Simulation summary

Ca6As2PN (space group P21/c) / r2SCAN+rVV10 shifted to the HSE06 gap / calculated absorption threshold measured from the band-gap energy 0.16 eV / direct absorption edge (α = 10 μm⁻¹) 2.46 eV / optical absorption coefficient for vertical transitions at a wavelength of 589 nm 1.4 per μm / theoretical maximum power conversion efficiency of a 0.5 μm thick solar cell from direct absorption 20.7 %
AgGaP2Se6 (space group Pbca, no. 61) / r2SCAN+rVV10 shifted to the HSE06 gap / calculated absorption threshold measured from the band-gap energy 0.24 eV / direct absorption edge (α = 10 μm⁻¹) 3.06 eV / optical absorption coefficient for vertical transitions at a wavelength of 589 nm 0.00 per μm / theoretical maximum power conversion efficiency of a 0.5 μm thick solar cell from direct absorption 8.0 %
Sc2VMoO6 (space group R3) / r2SCAN+U shifted to the HSE06 gap / calculated absorption threshold measured from the band-gap energy 0.01 eV / direct absorption edge (α = 10 μm⁻¹) 3.14 eV / optical absorption coefficient for vertical transitions at a wavelength of 589 nm 0.00 per μm / theoretical maximum power conversion efficiency of a 0.5 μm thick solar cell from direct absorption 5.2 %
CdHg2STe2 (space group Cmc2_1, no. 36) / r2SCAN+rVV10 shifted to the HSE06 gap / calculated absorption threshold measured from the band-gap energy 0.06 eV / direct absorption edge (α = 10 μm⁻¹) 2.27 eV / optical absorption coefficient for vertical transitions at a wavelength of 589 nm 8.8 per μm / theoretical maximum power conversion efficiency of a 0.5 μm thick solar cell from direct absorption 20.8 %
Ni2O6PdTi (space group R3, no. 146) / r2SCAN+U shifted to the HSE06 gap / calculated absorption threshold measured from the band-gap energy 0.18 eV / direct absorption edge (α = 10 μm⁻¹) 2.55 eV / optical absorption coefficient for vertical transitions at a wavelength of 589 nm 0.00 per μm / theoretical maximum power conversion efficiency of a 0.5 μm thick solar cell from direct absorption 14.7 %
FO7Sb3 (space group Cmmm, no. 65) / r2SCAN shifted to the HSE06 gap / calculated absorption threshold measured from the band-gap energy 0.75 eV / direct absorption edge (α = 10 μm⁻¹) 4.76 eV / optical absorption coefficient for vertical transitions at a wavelength of 589 nm 3.3 per μm / theoretical maximum power conversion efficiency of a 0.5 μm thick solar cell from direct absorption 12.9 %
AgBiS3Sr (space group P2_1/m, no. 11) / r2SCAN+rVV10 shifted to the HSE06 gap / calculated absorption threshold measured from the band-gap energy 0.60 eV / direct absorption edge (α = 10 μm⁻¹) 3.13 eV / optical absorption coefficient for vertical transitions at a wavelength of 589 nm 0.32 per μm / theoretical maximum power conversion efficiency of a 0.5 μm thick solar cell from direct absorption 11.8 %
C20H22Mo2N2O8 (space group P-1, no. 2) / r2SCAN+rVV10 shifted to the HSE06 gap / calculated absorption threshold measured from the band-gap energy 0.01 eV / direct absorption edge (α = 10 μm⁻¹) 1.49 eV / optical absorption coefficient for vertical transitions at a wavelength of 589 nm 0.00 per μm / theoretical maximum power conversion efficiency of a 0.5 μm thick solar cell from direct absorption 14.5 %
CaGaSc (space group Pnma, no. 62) / r2SCAN shifted to the HSE06 gap / calculated absorption threshold measured from the band-gap energy 0.11 eV / direct absorption edge (α = 10 μm⁻¹) 0.74 eV / optical absorption coefficient for vertical transitions at a wavelength of 589 nm 72 per μm / theoretical maximum power conversion efficiency of a 0.5 μm thick solar cell from direct absorption 11.0 %
LiRbTe3Zr (space group P2_1/m, no. 11) / r2SCAN+rVV10 shifted to the HSE06 gap / calculated absorption threshold measured from the band-gap energy 0.18 eV / direct absorption edge (α = 10 μm⁻¹) 1.34 eV / optical absorption coefficient for vertical transitions at a wavelength of 589 nm 13 per μm / theoretical maximum power conversion efficiency of a 0.5 μm thick solar cell from direct absorption 26.6 %
Gd2Cu2O2TeS (space group P4mm) / r2SCAN shifted to the HSE06 gap / calculated absorption threshold measured from the band-gap energy 0.31 eV / direct absorption edge (α = 10 μm⁻¹) 3.23 eV / optical absorption coefficient for vertical transitions at a wavelength of 589 nm 0.38 per μm / theoretical maximum power conversion efficiency of a 0.5 μm thick solar cell from direct absorption 16.9 %
Ag3Ga8InSe14 (space group Cm, no. 8) / r2SCAN+rVV10 shifted to the HSE06 gap / calculated absorption threshold measured from the band-gap energy 0.14 eV / direct absorption edge (α = 10 μm⁻¹) 2.96 eV / optical absorption coefficient for vertical transitions at a wavelength of 589 nm 0.00 per μm / theoretical maximum power conversion efficiency of a 0.5 μm thick solar cell from direct absorption 9.3 %
K2RuF5 (space group C2/m) / r2SCAN shifted to the HSE06 gap / calculated absorption threshold measured from the band-gap energy 0.48 eV / direct absorption edge (α = 10 μm⁻¹) 3.25 eV / optical absorption coefficient for vertical transitions at a wavelength of 589 nm 0.00 per μm / theoretical maximum power conversion efficiency of a 0.5 μm thick solar cell from direct absorption 2.2 %
Ag2As2O7 (space group C2/c, no. 15) / r2SCAN shifted to the HSE06 gap / calculated absorption threshold measured from the band-gap energy 0.04 eV / direct absorption edge (α = 10 μm⁻¹) 2.21 eV / optical absorption coefficient for vertical transitions at a wavelength of 589 nm 0.00 per μm / theoretical maximum power conversion efficiency of a 0.5 μm thick solar cell from direct absorption 18.0 %
BiGeKS3 (space group P2_1/m, no. 11) / r2SCAN+rVV10 shifted to the HSE06 gap / calculated absorption threshold measured from the band-gap energy 0.23 eV / direct absorption edge (α = 10 μm⁻¹) 1.95 eV / theoretical maximum power conversion efficiency of a 0.5 μm thick solar cell from direct absorption 22.8 %
Hg2IrO6Rb2 (space group P-1, no. 2) / r2SCAN shifted to the HSE06 gap / calculated absorption threshold measured from the band-gap energy 0.05 eV / direct absorption edge (α = 10 μm⁻¹) 2.10 eV / theoretical maximum power conversion efficiency of a 0.5 μm thick solar cell from direct absorption 20.5 %